{"formula": "FeMn2O3", "sg": "#164", "xc": "DFT-PBE", "density of states within about 0.4 eV of the Fermi level [states/eV per atom]": 0.377, "largest spin moment on one atom [μB]": 4.021}
{"formula": "Fe2Ge2O5", "sg": "#164", "xc": "PBE+U", "magnetic moment [μB per atom]": 0.91}
{"formula": "MoSeTe", "sg": "#186", "xc": "PBE+D3(BJ)", "calculated smallest direct gap [eV]": 1.293}
{"formula": "C7HfTi6", "sg": "#166", "case": "at p = 4 GPa", "xc": "DFT-PBE", "density of states within about 0.4 eV of the Fermi level [states/eV per atom]": 0.162}
{"formula": "GeGa2Te4", "sg": "R-3m", "case": "+2.4% biaxial strain in the (0001) plane, other dimensions held", "xc": "rev-vdW-DF2", "remark": "doubtful", "energy relative to the unstrained cell [meV/atom]": 9.379}
{"formula": "AlB3As4", "sg": "Amm2", "xc": "rVV10", "remark": "doubtful", "hole mass (harmonic mean over directions) [m_e]": 0.633}
{"formula": "rock-salt rubidium bromide", "sg": "#225", "case": "-3% strain along [001], no Poisson relaxation", "xc": "DFT (LDA)", "remark": "doubtful: the result may have an error that comes from the set-up or the analysis", "hole mass (harmonic mean over directions) [m_e]": 1.192}
{"formula": "As4Si3", "sg": "#159", "xc": "DFT-PBEsol", "lattice constant a [Å]": 10.04, "lattice constant c [Å]": 7.278, "density [g/cm³]": 4.014, "mean distance to the nearest neighbour [Å]": 2.373, "shortest distance from As to its first shell of neighbours [Å]": 2.359, "longest distance from As to its first shell of neighbours [Å]": 2.428}